First-principles data

Formula	Theory	Remark	Result
gas-phase reaction BiH2(NHMe) → BiH3 + HN=CH2	r2SCAN-D4//PBE0-D3(BJ)	not checked against measurements	ΔrH(298 K) 84.3 kJ mol⁻¹
the reaction Ir(C2H4)2Cp(g) + 9 HCOOH(g) → Ir(s) + 18 CO(g) + 31/2 H2(g)	ωB97M(2) with measured sublimation enthalpies	the same calculation in ωB97M-V missed its lab check	298 K reaction enthalpy 13.31 eV